First-principles data

K₂Ru(SO₄)₂·6H₂O (P2₁/c) by r2SCAN meta-GGA -> formation energy per atom -1.29 eV/atom
La3Ga2Ge3 (I4cm) by r2SCAN meta-GGA -> formation energy per atom -0.85 eV/atom
PtSc₆As₂ (P-62m) by r2SCAN meta-GGA -> formation energy per atom -1.06 eV/atom
Ti3Cu2In2 (Cmmm) by r2SCAN meta-GGA -> formation energy per atom -0.18 eV/atom
CuCaP₄O₁₂ (C2/c) by r2SCAN+U -> formation energy per atom -2.44 eV/atom
C₄H₈Cl₂GeO₂ (C2/c) by r2SCAN+rVV10 -> formation energy per atom -0.46 eV/atom
Nb₃SnSe₆ (P6₃/mcm) by r2SCAN meta-GGA -> formation energy per atom -0.94 eV/atom
Al₂RhNi₈Nb (P4/mmm) by r2SCAN meta-GGA -> formation energy per atom -0.41 eV/atom
AuCaBaSi₃ (Fmmm) by r2SCAN meta-GGA -> formation energy per atom -0.63 eV/atom
CoBiCaO₅ (P2₁/c) by r2SCAN+U -> formation energy per atom -1.61 eV/atom
Ga₂Co (I4/mmm) by r2SCAN meta-GGA -> formation energy per atom -0.14 eV/atom
CsNa2VO4 (I-42m) by r2SCAN meta-GGA -> formation energy per atom -2.33 eV/atom
AlAgTeSe (Cc) by r2SCAN+rVV10 -> formation energy per atom -0.54 eV/atom
Sn₃P₄O₁₄ (P2₁/c) by r2SCAN meta-GGA -> formation energy per atom -2.11 eV/atom
Sc2PdGa3 (Fmmm) by r2SCAN meta-GGA -> formation energy per atom -0.77 eV/atom
IrUCsO₆ (Imma) by r2SCAN meta-GGA -> formation energy per atom -2.16 eV/atom
Ga₂InAu₂ (P2₁/m) by r2SCAN meta-GGA -> formation energy per atom -0.17 eV/atom
NbRuMgO₆ (P4₂nm) by r2SCAN meta-GGA -> formation energy per atom -2.22 eV/atom
UKCs₂Br₆ (Fm-3m) by r2SCAN+U -> formation energy per atom -1.96 eV/atom
In₂Au (C2/m) by r2SCAN meta-GGA -> formation energy per atom -0.23 eV/atom; vs experiment: In2Au (Fm-3m): formation enthalpy -18 kcal/mol, or -0.26 eV/atom (298.15 K)
ordered Ta₀.₅Nb₀.₅W₂ (P-3m1) by r2SCAN meta-GGA -> formation energy per atom -0.07 eV/atom
NpZnKS₃ (Cmcm) by r2SCAN+rVV10 -> formation energy per atom -1.58 eV/atom
RhFeCoS₄ (P4₁22) by r2SCAN meta-GGA -> formation energy per atom -0.55 eV/atom
InZn₂Ir₂RhY₃ (Amm2) by r2SCAN meta-GGA -> formation energy per atom -0.76 eV/atom
Rb3TiF7 (P4/mbm) by r2SCAN meta-GGA -> formation energy per atom -3.41 eV/atom
TaRb₅S₄F₂ (Amm2) by r2SCAN+rVV10 -> formation energy per atom -1.91 eV/atom
Zn₃Cr₄Nb₂C₃ (C2/c) by r2SCAN meta-GGA -> formation energy per atom -0.21 eV/atom
Sc3Cu (Pnma) by r2SCAN meta-GGA -> formation energy per atom -0.13 eV/atom
Ti3In2Al (P4/mmm) by r2SCAN meta-GGA -> formation energy per atom -0.32 eV/atom
Zn₂Rh₄NiGe (P4/mmm) by r2SCAN meta-GGA -> formation energy per atom -0.40 eV/atom
FeCdCaF₆ (P4₂nm) by r2SCAN+U -> formation energy per atom -3.05 eV/atom
TaTiSi₂As₂ (P4mm) by r2SCAN meta-GGA -> formation energy per atom -0.62 eV/atom